{"formula": "tetragonal titanium tritelluride", "sg": "P4/mmm", "xc": "MS-PBEl", "electronic density of states near the Fermi level (within about 0.2 eV) [states/eV per atom]": 0.467, "spin polarization near E_F [%]": 43.91, "maximum local spin moment [Bohr magnetons]": 1.627}
{"formula": "monoclinic Ca4Cu3AuGa2", "sg": "Cm", "case": "+2% (001) biaxial strain, out-of-plane dimension fixed", "xc": "HSE06 hybrid DFT", "electronic density of states near the Fermi level (within about 0.2 eV) [states/eV per atom]": 0.365, "strain energy [meV atom⁻¹]": 6.470, "avg. in-plane stress (+ = tension) [GPa]": 2.244}
{"formula": "Hf2TiSe6", "sg": "P-3m1", "case": "on the lattice of Hf2TiS6", "xc": "rVV10", "electronic density of states near the Fermi level (within about 0.2 eV) [states/eV per atom]": 0.210}
{"formula": "TiP-type zirconium monoarsenide", "sg": "P63/mmc", "case": "P = 10 GPa", "xc": "DFT (PBEsol)", "electronic density of states near the Fermi level (within about 0.2 eV) [states/eV per atom]": 0.268}
{"formula": "monoclinic Ca2N2F", "sg": "C2/c", "xc": "DFT-LDA", "electronic density of states near the Fermi level (within about 0.2 eV) [states/eV per atom]": 0.290}
{"formula": "rhombohedral In3B2AsSb4", "sg": "R3m", "xc": "optB88-vdW", "electronic density of states near the Fermi level (within about 0.2 eV) [states/eV per atom]": 0.146}
{"formula": "trigonal RhPtNiAl3", "sg": "P3m1", "case": "-4.5% (0001) biaxial strain, out-of-plane dimension fixed", "xc": "HISS", "electronic density of states near the Fermi level (within about 0.2 eV) [states/eV per atom]": 0.352}
{"formula": "cubic Ca2AgSi", "sg": "Fm-3m", "xc": "TM", "electronic density of states near the Fermi level (within about 0.2 eV) [states/eV per atom]": 0.417, "average band velocity magnitude at E_F [10⁵ m/s]": 5.281}
{"formula": "VPd", "sg": "Pmma", "case": "-0.75% uniaxial strain along [100]", "xc": "DFT (PBEsol)", "electronic density of states near the Fermi level (within about 0.2 eV) [states/eV per atom]": 1.207, "average band velocity magnitude at E_F [10⁵ m/s]": 2.745, "strain energy [meV atom⁻¹]": 0.621, "σ_uniaxial (tensile > 0) [GPa]": -2.168}
{"formula": "cubic Sc6Ga2N", "sg": "Fm-3m", "xc": "r2SCAN meta-GGA", "electronic density of states near the Fermi level (within about 0.2 eV) [states/eV per atom]": 0.916}
{"formula": "rhombohedral CGeSi6", "sg": "R3m", "xc": "TASK", "electronic density of states near the Fermi level (within about 0.2 eV) [states/eV per atom]": 0.026}
{"formula": "L12 TiPt3", "sg": "Pm-3m", "case": "at 12 GPa", "xc": "HSE06 hybrid DFT", "electronic density of states near the Fermi level (within about 0.2 eV) [states/eV per atom]": 0.207, "average band velocity magnitude at E_F [10⁵ m/s]": 3.817}